DFT results

copper substituting for nickel at the coincidence interface of NiAl(110) with two graphene layers, substituting on the most open Ni site, one solute atom per 1.04 nm², matched at 9:20 surface cells, rotated by 30°, graphene strained by 0.8% and -1.2% by r2SCAN+rVV10 (remark: not checked against measurements; an idealized interface, with no sites tried inside the graphene) => segregation energy from a substitutional site in bulk NiAl (negative if bound) -0.38 eV